According to HISS, Ca2Zn3Ge (Pmc21) has a calculated band gap of 0.00 eV.

At the HSE level, monoclinic Ga3Al2N3Sb2 (Cm, No. 8) shows a calculated band gap of 0.00 eV.

At the GGA-PBEsol level, the (110) face of orthorhombic Mg4La2PtAg (Amm2, No. 38) (film 5.8 angstroms in thickness) shows a calculated band gap of 0.00 eV.

At the optPBE-vdW level, the (11-20) face of rhombohedral La2PtAl (R3m, No. 160) (film 11.3 angstroms in thickness) shows a calculated band gap of 0.00 eV.

According to rVV10, a sheet of InAlS3 (Cmc21) (1 layer) has a calculated band gap of 1.95 eV.

According to HISS, tetragonal TbCo2B2 (I4/mmm, No. 139) (remark: not the ground state) has a calculated band gap of 0.00 eV.

At the HISS level, a 2D slab of orthorhombic LuScS2Br2 (Pmm2, No. 25) (1L) shows a calculated band gap of 3.88 eV.

At the HSE level, the (100) face of tetragonal Cu2O (dicopper oxide) (P43212, No. 96) (film 3.7 angstroms in thickness) (remark: doubtful: a label or description may not fit the structure that was computed) shows a calculated band gap of 1.41 eV. Experimentally, bulk Cu2O (Pn-3m) has a band gap of 2.2 eV (0 K).

At the HISS level, AcGaF6 (R-3m) shows a calculated band gap of 9.83 eV.

At the GGA-PBEsol level, the (100) face of monoclinic Sc5GeS5 (C2/m, No. 12) (film 11.0 angstroms in thickness) shows a calculated band gap of 0.00 eV.

According to HSE12s, the (001) face of orthorhombic Nb2B3 (Cmcm, No. 63) (film 6.2 angstroms in thickness) has a calculated band gap of 0.00 eV.

At the r2SCAN+SOC level, the (100) face of monoclinic BaPtAuBi2 (P21/m, No. 11) (film 10.0 angstroms in thickness) shows a calculated band gap of 0.00 eV.